cubic yttrium sesquioxide, complex of hydrogen in an interstitial position and interstitial oxygen, defect charge 0, electron spin 1/2, point symmetry ~C1
functional: r²SCAN on HSE06 geometries
remark: this charge is never the stable one
total hydrogen spin population: 0.00 electrons
total oxygen spin population: 1.01 electrons
total yttrium spin population: -0.01 electrons

tetragonal hafnium(IV) silicate in I4_1/amd, no. 141, complex of a silicon antisite on the hafnium site and hydrogen in an interstitial position, defect charge 0, electron spin 1/2, point symmetry ~C1
functional: DD-PBE0 on HSE06 geometries
remark: this charge is never the stable one
total hydrogen spin population: 0.10 electrons
total hafnium spin population: 0.00 electrons
total oxygen spin population: 0.32 electrons
total silicon spin population: 0.57 electrons

hafnium zirconate in Pc, no. 7, complex of a substitutional lanthanum impurity at the hafnium site and hydrogen in an interstitial position, polar o-phase, (001) planes stacked Hf/Zr/Hf/Zr, q = -1, spin state S = 1/2, local symmetry ~C1
functional: PBEsol on HSE06 geometries
remark: this charge is never the stable one
total hydrogen spin population: 0.21 electrons
total hafnium spin population: 0.07 electrons
total lanthanum spin population: 0.05 electrons
total oxygen spin population: 0.28 electrons
total zirconium spin population: 0.39 electrons